Al₆Cu₂NiPt [P3m1, trigonal], under biaxial strain of -0.5% in the (0001) plane
functional: TM
D(E) averaged from about 0.2 eV below to about 0.2 eV above EF: 0.199 states/eV per atom

Sn₄AuNi₂ [R3̄m, rhombohedral], at 4 GPa
functional: r2SCAN
D(E) averaged from about 0.2 eV below to about 0.2 eV above EF: 0.321 states/eV per atom

Sn₂Rh₃CoSc₂ [Fmmm, orthorhombic]
functional: r2SCAN
D(E) averaged from about 0.2 eV below to about 0.2 eV above EF: 0.578 states/eV per atom

PdVTa₄ [Amm2, orthorhombic]
functional: rSCAN
D(E) averaged from about 0.2 eV below to about 0.2 eV above EF: 0.840 states/eV per atom

Hf₆NO [R3̄, rhombohedral], at 3 GPa
functional: r2SCAN
D(E) averaged from about 0.2 eV below to about 0.2 eV above EF: 0.409 states/eV per atom

NbSrSe₃ [Pm3̄m, cubic]
functional: TM
D(E) averaged from about 0.2 eV below to about 0.2 eV above EF: 0.352 states/eV per atom

NiMn₄Ta₅ [P4/mmm, tetragonal], at 16 GPa
functional: PBEsol+SOC
D(E) averaged from about 0.2 eV below to about 0.2 eV above EF: 0.582 states/eV per atom

HgCd₂Te₃ [I4/mmm, tetragonal]
functional: r2SCAN+rVV10
D(E) averaged from about 0.2 eV below to about 0.2 eV above EF: 0.446 states/eV per atom

Pt₇Cr [I4/mmm, tetragonal], +3% strain applied along the [001] axis
functional: PBEsol
D(E) averaged from about 0.2 eV below to about 0.2 eV above EF: 1.388 states/eV per atom
DOS spin polarization near EF: 32.40 %
largest atomic spin magnetic moment: 2.449 Bohr magnetons
stress along the uniaxial loading direction (positive for tension): 6.618 GPa

Al₄Pt₃IrSr₂ [P4̄m2, tetragonal]
functional: GAM
D(E) averaged from about 0.2 eV below to about 0.2 eV above EF: 0.416 states/eV per atom

Co₂LaCaSi₄ [Amm2, orthorhombic]
functional: HSE06
D(E) averaged from about 0.2 eV below to about 0.2 eV above EF: 0.396 states/eV per atom

ZrTiGe [P-62m], at 15 GPa
functional: r2SCAN
D(E) averaged from about 0.2 eV below to about 0.2 eV above EF: 0.542 states/eV per atom

AsS₂ [P3̄m1, trigonal]
functional: r2SCAN+D3(BJ)
D(E) averaged from about 0.2 eV below to about 0.2 eV above EF: 0.433 states/eV per atom
average band velocity magnitude at EF: 5.052 10⁵ m/s

L12 Rh₃V, under biaxial strain of -1.6% in the (001) plane
functional: r2SCAN
remark: doubtful: the average over energy may be far from the value at the Fermi level itself, and can even change the other way
D(E) averaged from about 0.2 eV below to about 0.2 eV above EF: 0.552 states/eV per atom

WLa₂ [I4/mmm, tetragonal]
functional: r2SCAN+SOC
D(E) averaged from about 0.2 eV below to about 0.2 eV above EF: 1.167 states/eV per atom
average band velocity magnitude at EF: 3.081 10⁵ m/s

W2Cr3N5 [P-6m2]
functional: WC
D(E) averaged from about 0.2 eV below to about 0.2 eV above EF: 0.796 states/eV per atom